First-principles data

[AM05] Co6BGa2 (P-62m, No. 189), no spin (remark: doubtful: it includes the strain energy of another functional's geometry): energy difference ΔE relative to the calculation started from ferromagnetic (FM) order = 57.53 meV per Co atom
[GAM] Co5Pd2 (Immm, No. 71), no spin (remark: doubtful: it includes the strain energy of another functional's geometry): energy difference ΔE relative to the calculation started from ferromagnetic (FM) order = 609.3 meV per Co atom
[RPA@PBEsol] Co7Al2 (P-3m1, No. 164), no spin (remark: doubtful: it includes the strain energy of another functional's geometry): energy difference ΔE relative to the calculation started from ferromagnetic (FM) order = 278.9 meV per Co atom
[r2SCAN meta-GGA] Co3Zn2B2 (Cmmm), spins alternating (100) planes (remark: doubtful: it includes the strain energy of another functional's geometry): energy difference ΔE relative to the calculation started from ferromagnetic (FM) order = 11.35 meV per Co atom
[r2SCAN meta-GGA] CoPt2 (I41/amd, No. 141), no spin (remark: doubtful: two programs disagree under PBEsol): energy difference ΔE relative to the calculation started from ferromagnetic (FM) order = 869.0 meV per Co atom
[r2SCAN meta-GGA] Co6Ga5Ge (Cmmm, No. 65), no spin (remark: doubtful: it includes the strain energy of another functional's geometry): energy difference ΔE relative to the calculation started from ferromagnetic (FM) order = 76.57 meV per Co atom
[HISS] CoZr4N5 (I4/m, No. 87), spins alternating (110) planes (remark: doubtful: it includes the strain energy of another functional's geometry): energy difference ΔE relative to the calculation started from ferromagnetic (FM) order = 37.62 meV per Co atom
[SCAN] CdCoF5 (Immm, No. 71), spins alternating (001) planes (remark: doubtful: it includes the strain energy of another functional's geometry): energy difference ΔE relative to the calculation started from ferromagnetic (FM) order = -11.29 meV per Co atom